First-principles data

Q: What does DFT-r2SCAN give for La<sub>2</sub>CuSnO<sub>6</sub> in P2<sub>1</sub>/m?
A: The formation energy is -2.61 eV/atom.

Q: What does r2SCAN+rVV10 give for ordered Sn<sub>3</sub>AsTe<sub>1.5</sub>Se<sub>0.5</sub> in C2/m?
A: The formation energy is -0.21 eV/atom.

Q: What does DFT-r2SCAN give for Sc6Cu5Ge in Immm?
A: The formation energy is -0.37 eV/atom.

Q: What does DFT-r2SCAN give for Y<sub>3</sub>Pd<sub>12</sub>In in P4/mmm?
A: The formation energy is -0.78 eV/atom.